DFT results

Calculations on a zinc-for-aluminum substitution in 2H-aluminium nitride (charge 0, spin 1/2, about C3v symmetry, nucleus: Zn with 4 N at 1.97 to 2.23 Å, part of the defect, 2.23 Å from the atom with the most spin) with HSE06 (remark: the isotropic part lacks core polarization) yield a smallest-magnitude principal value of the ⁶⁷Zn hyperfine tensor of -32.4 MHz, a ⁶⁷Zn principal hyperfine coupling constant (intermediate in magnitude) of -58.4 MHz and a principal component of A(⁶⁷Zn) with the largest absolute value of -58.4 MHz.